We ran r2SCAN on cadmium substituting for indium (site 1 of 2) in Pd<sub>12</sub>In<sub>3</sub>Sn (P4/mmm) (site fraction 1/6) and found that its electronic density of states near the Fermi level (within about 0.4 eV) is 0.695 states/eV per atom.

We ran r2SCAN on a neutral tungsten vacancy in WMn<sub>2</sub> (Fd-3m) (24-atom host supercell) and found that its electronic density of states near the Fermi level (within about 0.4 eV) is 1.192 states/eV per atom.

When lutetium substituting for niobium (7-fold site) in Nb<sub>5</sub>Te<sub>4</sub> (I4/m) (site fraction 1/15) is calculated with WC (remark: doubtful: the cells may differ in a second way, such as a distortion that only some of them made, so their differences needn't come from the stated change), the electronic density of states near the Fermi level (within about 0.4 eV) is 0.495 states/eV per atom.

We ran PBEsol on iron substituting for chromium in full-Heusler CrCo<sub>2</sub>Ga (site fraction 1/8) and found that its electronic density of states near the Fermi level (within about 0.4 eV) is 0.908 states/eV per atom, its near-E<sub>F</sub> spin polarization is 77.50 %, its net μ<sub>spin</sub> per cell is 26.11 Bohr magnetons and its maximum site-projected spin moment is 2.773 Bohr magnetons.

We ran r2SCAN on antimony substituting for molybdenum in delta1-MoN (with 5.56% antimony) and found that its electronic density of states near the Fermi level (within about 0.4 eV) is 0.524 states/eV per atom.

We ran HSE06 on tin substituting for indium (8-fold site) in InAlAs<sub>2</sub> (Amm2) (site fraction 1/12) and found that its electronic density of states near the Fermi level (within about 0.4 eV) is 0.282 states/eV per atom.

We ran WC on a substitutional beryllium dopant in Au (Im-3m) (site fraction 1/32) and found that its electronic density of states near the Fermi level (within about 0.4 eV) is 0.251 states/eV per atom.

We ran r2SCAN on a neutral Au-on-Ni antisite in NiAuCu2Zn4 (R-3m) (32-atom cell) and found that its electronic density of states near the Fermi level (within about 0.4 eV) is 0.266 states/eV per atom.

When YRh2GaSi (P4/nmm) is calculated with rev-vdW-DF2, the electronic density of states near the Fermi level (within about 0.4 eV) is 0.576 states/eV per atom.

We ran r2SCAN on ruthenium substituting for platinum in Pt<sub>2</sub>B (P6<sub>3</sub>/mmc) (site fraction 1/16) and found that its electronic density of states near the Fermi level (within about 0.4 eV) is 0.484 states/eV per atom.

We ran HSE06 on P substituting for Te (site 1 of 2) in Sc6As2Te3Se (P-1) (1 in 9) and found that its electronic density of states near the Fermi level (within about 0.4 eV) is 0.362 states/eV per atom.

When Bi substituting for Nb in Nb2C (P-3m1) (1 in 18) is calculated with r2SCAN, the electronic density of states near the Fermi level (within about 0.4 eV) is 0.368 states/eV per atom.

We ran HSE06 on Sn substituting for Nb in A15 Nb3Ge (Pm-3n) (1 in 24) and found that its electronic density of states near the Fermi level (within about 0.4 eV) is 0.642 states/eV per atom.

We ran HSE06 on a neutral titanium vacancy (site 1 of 3) in Ti<sub>5</sub>N<sub>2</sub> (P-1) (28-atom host supercell) and found that its electronic density of states near the Fermi level (within about 0.4 eV) is 0.498 states/eV per atom.

When Fe<sub>3</sub>Co<sub>5</sub> (P3m1) is calculated with HSE06, the electronic density of states near the Fermi level (within about 0.4 eV) is 0.485 states/eV per atom, the near-E<sub>F</sub> spin polarization is -53.51 % and the maximum site-projected spin moment is 3.137 Bohr magnetons.

We ran HSE06 on W<sub>2</sub>Ir<sub>3</sub>Co<sub>3</sub> (P-6m2) and found that its electronic density of states near the Fermi level (within about 0.4 eV) is 0.311 states/eV per atom, its near-E<sub>F</sub> spin polarization is -18.38 % and its maximum site-projected spin moment is 1.767 Bohr magnetons.

When Ag substituting for Ir in TiIr2Al8 (Immm) (1 in 6) is calculated with HSE06, the electronic density of states near the Fermi level (within about 0.4 eV) is 0.187 states/eV per atom.

We ran r2SCAN on Rh2NiAl3 (P4/mmm) and found that its electronic density of states near the Fermi level (within about 0.4 eV) is 0.357 states/eV per atom.

We ran PBEsol on a neutral nitrogen vacancy in ScHfN<sub>2</sub> (P6<sub>3</sub>/mmc) (32-atom host supercell) and found that its electronic density of states near the Fermi level (within about 0.4 eV) is 0.282 states/eV per atom.

We ran N12 on Sr<sub>4</sub>MnRe<sub>3</sub>Si<sub>4</sub> (I-42m) (remark: not the ground state) and found that its electronic density of states near the Fermi level (within about 0.4 eV) is 0.760 states/eV per atom, its near-E<sub>F</sub> spin polarization is -2.98 %, its maximum site-projected spin moment is 2.641 Bohr magnetons and its mixing energy relative to SrMnSi and SrReSi in the P4/nmm structure is -9.217 meV/atom.

When neutral antisite aluminum on the tantalum sublattice in Ta<sub>2</sub>CoAl<sub>3</sub> (R-3m) (24-atom host supercell) is calculated with PBEsol, the electronic density of states near the Fermi level (within about 0.4 eV) is 0.663 states/eV per atom.

We ran AM05 on marcasite-type RuN<sub>2</sub> and found that its electronic density of states near the Fermi level (within about 0.4 eV) is 0.501 states/eV per atom.

We ran r2SCAN+rVV10 on Pb<sub>2</sub>Sn<sub>3</sub>HgTe<sub>6</sub> (P-1) and found that its electronic density of states near the Fermi level (within about 0.4 eV) is 0.294 states/eV per atom.

When Hf<sub>2</sub>Ni<sub>12</sub>Si<sub>7</sub> (P-3) is calculated with r2SCAN, the electronic density of states near the Fermi level (within about 0.4 eV) is 0.474 states/eV per atom.